cyclo[CCCCH(O)CHCH]* → CCHCHCH(O)CC* on Mo(321) by optB88-vdW//rev-vdW-DF2 (remark: not checked against measurements) -> ΔE<sub>rxn</sub> (species adsorbed separately) -0.55 eV
Si(111) with a full layer of F, one on each top Si atom, etch step (*Si)2SiF2 + H(g) → (*Si)SiHF2 + *Si• (H• breaking the Si-Si back bond; once the site has reacted with 1 F2), 1.15 nm² cell by rev-vdW-DF2//r2SCAN+rVV10 (remark: not checked against measurements; an adsorbed atom starts beneath the surface) -> reaction energy with the separated reactants as the zero of energy -1.61 eV
reaction Ti(N(CH3)2)2(Cp)* → Ti(N(CH3)2)2* + (Cp)* on N/Ti-terminated TiN(100) by optB88-vdW//rev-vdW-DF2 (remark: this method puts whole depositions too far uphill) -> ΔE<sub>rxn</sub> (species adsorbed separately) 0.86 eV
CH<sub>3</sub>(ads) → CH<sub>2</sub>(ads) + H(ads) on NiSi(010) (Ni/Si termination, b < a < c) by rev-vdW-DF2 (remark: not checked against measurements) -> ΔE<sub>rxn</sub> (species adsorbed separately) -0.01 eV
reaction Ru(tmm)* → Ru(CH2C(CH)CH2)* + H* on Ru/Si-terminated CsCl-type RuSi(110), tmm: trimethylenemethane by r2SCAN+rVV10//rev-vdW-DF2 (remark: this method puts whole depositions too far uphill) -> ΔE<sub>rxn</sub> (species adsorbed separately) 0.31 eV
CH<sub>3</sub>CH(CH<sub>2</sub>)NC(CH<sub>3</sub>)NCH(CH<sub>3</sub>)CH<sub>3</sub>_ads → CH<sub>3</sub>CH(CH<sub>3</sub>)NC(CH<sub>3</sub>)NC(CH<sub>2</sub>)CH<sub>3</sub>_ads + H_ads on aluminum-terminated theta-phase CuAl<sub>2</sub>(001) by rev-vdW-DF2 (remark: not checked against measurements) -> ΔE<sub>rxn</sub> (species adsorbed separately) 0.32 eV
F-covered Re(0001) (1.0 F atoms per nm² on the terrace), etch step *ReF2 + *F → ReF3(g) (the Re is an adatom, and takes F from the terrace), 1.05 nm² cell by RPBE//r2SCAN+rVV10 (remark: not checked against measurements; the open-shell product is less sure) -> ΔE<sub>r</sub> for forming the separated products 3.62 eV, desorption energy (E<sub>des</sub>) of the gas-phase product 3.67 eV
the reaction Ta(NH)Br4* + H* → Ta(NH)Br3* + HBr* on N-terminated ε-TaN(10-11) by r2SCAN+rVV10//rev-vdW-DF2 (remark: this method puts whole depositions too far uphill) -> ΔE<sub>rxn</sub> (species adsorbed separately) 1.80 eV
the reaction CH3CH2C* → CH3CHC* + H* on Ni(111) by RPBE//rev-vdW-DF2 (remark: not checked against measurements) -> ΔE<sub>rxn</sub> (species adsorbed separately) 0.32 eV
low-cristobalite SiO<sub>2</sub>(101) with 4.9 single silanol groups per square nanometre, reaction O-Hf(NEt2)3* → O-HfH(NEt2)2* + EtN=CHMe (β-hydride elimination; following O-H* + Hf(NEt2)4 → O-Hf(NEt2)3* + HNEt2; the grafted Hf is bonded to one O and one OH of the surface), 1.63 nm² cell by ωB97M-V//r2SCAN+rVV10 (remark: not checked against measurements) -> energy of reaction to the separated products, best of the sites examined 2.17 eV
reaction tmm* → CH2C(CH)CH2* + H* on Mo/N-terminated β-Mo2N(001), tmm: trimethylenemethane by rev-vdW-DF2 (remark: not checked against measurements; the program warned about an electronic state) -> ΔE<sub>rxn</sub> (species adsorbed separately) -0.02 eV
CH<sub>3</sub>CO* fragmentation step giving CH<sub>3</sub>* + CO* on an Co(0001) slab by RPBE//rev-vdW-DF2 (remark: not checked against measurements) -> ΔE<sub>rxn</sub> (species adsorbed separately) -0.53 eV